Computed values

| Formula | Space group | System | Functional | Result |
|---|---|---|---|---|
| IrNiCuS4 | Imma, #74 | neutral Cu vacancy (V_{Cu}), 28-atom supercell | PBEsol+DMFT | maximum PM-phase persistent d-shell moment 0.106 Bohr magnetons; largest instantaneous d-electron local moment 1.117 Bohr magnetons |
| MnLiPO5 | P-1, #2 | substitutional Si impurity at the P site (Si_{P}), on 1 of 4 sublattice sites | PBEsol+DMFT | maximum PM-phase persistent d-shell moment 2.844 Bohr magnetons; largest instantaneous d-electron local moment 3.067 Bohr magnetons |
| CoRuZrSc | F-43m, #216 | - | PBEsol+DMFT | maximum PM-phase persistent d-shell moment 0.312 Bohr magnetons; largest instantaneous d-electron local moment 1.458 Bohr magnetons; quasi-particle mass in units of the bare band mass 1.472 |
| quaternary Heusler SnCoRhMn(110) surface | - | slab thickness = 8.6 Å | PBEsol+DMFT | maximum PM-phase persistent d-shell moment 3.918 Bohr magnetons; largest instantaneous d-electron local moment 4.013 Bohr magnetons |
| epsilon-FeSi | P213, #198 | substitutional Na impurity at the Fe site (Na_{Fe}), on 1 of 16 sublattice sites | PBEsol+DMFT | maximum PM-phase persistent d-shell moment 0.694 Bohr magnetons; largest instantaneous d-electron local moment 1.783 Bohr magnetons |
| TaRuB | Pmma | neutral Ru vacancy (3-fold site), 36-atom cell | PBEsol+DMFT | maximum PM-phase persistent d-shell moment 0.125 Bohr magnetons; largest instantaneous d-electron local moment 1.529 Bohr magnetons |
| NiAsS | P213, #198 | - | PBEsol+DMFT | maximum PM-phase persistent d-shell moment 0.135 Bohr magnetons; largest instantaneous d-electron local moment 1.055 Bohr magnetons |
| MnTlLi2Br6 | P-1, #2 | - | PBEsol+DMFT | maximum PM-phase persistent d-shell moment 4.201 Bohr magnetons; largest instantaneous d-electron local moment 4.286 Bohr magnetons |